Relaxed structures from a DFT study of the reaction AlH(CH3)2* → Al(CH3)2* + H* on Al/Ir-terminated IrAl(110) precovered with 2.9 CH2CHCH2 per nm²

They can include metastable forms and reference structures, such as a clean host or a free molecule. Learned potentials proposed many of the starting structures, and made any amorphous part.

A slab (Al32C9H15Ir32), relaxed in rev-vdW-DF2 with the first 32 atoms held:
88
Lattice="10.4141 0 0 -3.4714 9.8185 0 0 0 25" pbc="T T F"
Ir 0.868 1.227 6
Al 3.471 1.227 6
Ir 6.075 1.227 6
Al 8.678 1.227 6
Al 0 3.682 6
Ir 2.603 3.682 6
Al 5.207 3.682 6
Ir 7.81 3.682 6
Ir -0.868 6.136 6
Al 1.736 6.136 6
Ir 4.339 6.136 6
Al 6.943 6.136 6
Al -1.736 8.591 6
Ir 0.868 8.591 6
Al 3.471 8.591 6
Ir 6.075 8.591 6
Al 0 0 8.126
Ir 2.603 0 8.126
Al 5.207 0 8.126
Ir 7.81 0 8.126
Ir -0.868 2.455 8.126
Al 1.736 2.455 8.126
Ir 4.339 2.455 8.126
Al 6.943 2.455 8.126
Al -1.736 4.909 8.126
Ir 0.868 4.909 8.126
Al 3.471 4.909 8.126
Ir 6.075 4.909 8.126
Ir -2.603 7.364 8.126
Al 0 7.364 8.126
Ir 2.603 7.364 8.126
Al 5.207 7.364 8.126
Al 3.475 1.233 10.239
Ir 6.105 1.2 10.21
Ir 0.825 1.26 10.223
Ir 2.564 3.701 10.205
Ir -0.876 6.141 10.205
Ir 4.343 6.139 10.245
Ir 0.911 8.562 10.226
Ir 6.084 8.588 10.207
Al 8.672 1.225 10.29
Al -0.009 3.675 10.311
Al 5.194 3.671 10.295
Ir 7.805 3.68 10.253
Al 1.734 6.134 10.287
Al 6.944 6.135 10.285
Al -1.714 8.618 10.275
Al 3.463 8.586 10.311
Ir 2.649 0.074 12.275
Ir 4.306 2.414 12.277
Al 5.161 7.425 12.333
Al -3.379 9.789 12.349
Ir 7.813 0.047 12.399
Al 6.852 2.46 12.407
Al 3.491 4.825 12.385
Al -1.677 4.899 12.352
Ir 0.906 4.929 12.389
Ir 7.81 7.34 12.376
Al -0.064 7.443 12.362
Al 5.221 0.018 12.514
Ir 9.505 2.409 12.483
Al 1.743 2.477 12.506
Ir 6.089 4.951 12.472
Ir 2.558 7.31 12.484
C 8.43 0.203 14.479
C 9.51 1.23 14.472
C 0.841 5.551 14.47
C 6.261 6.204 14.466
C 1.5 6.888 14.487
C 7.492 7.021 14.492
C 9.219 2.617 14.638
C 2.918 7.001 14.615
H 0.108 0.893 14.741
C 6.242 4.791 14.658
H 5.333 6.751 14.673
H 0.893 7.745 14.809
H -0.174 5.599 14.888
H 3.441 6.08 14.905
H 5.314 9.075 14.909
H 7.552 0.543 15.049
H 8.205 2.847 14.975
H 5.336 4.319 15.045
H 7.163 4.351 15.043
H 1.422 4.81 15.041
H -2.084 6.482 14.959
H 7.355 7.979 15.009
H -0.428 3.266 15.065
H 3.327 7.905 15.071
